With r2SCAN, we obtain for dilute-limit Ca incorporation in orthorhombic AgAu2 (Immm) a heat of solution of calcium on the gold sublattice of -1.43 eV, an Au-site substitutional solution enthalpy of Ca at solute saturation of 1.04 eV, a volume change per Ca atom substituting for Au of 7.8 Å³ and a Ca_Au–vacancy binding energy of 0.24 eV.